First-principles data

r²SCAN+D3(BJ) gives a two-dimensional crystal of hafnium vanadium selenide (HfVSe4) (P21/m) (2L) a ⟨d_NN⟩ of 2.546 Å, a thickness excluding van der Waals radii of 9.455 Å and an average interlayer spacing of 6.183 Å.

r2SCAN gives the (010) surface of GeSi3C3Sn (Amm2) (17.2 Å film) a ⟨d_NN⟩ of 1.973 Å, a vertical distance between the film's topmost and bottommost nuclei of 16.68 Å and a minimum nearest-neighbour distance of 1.833 Å.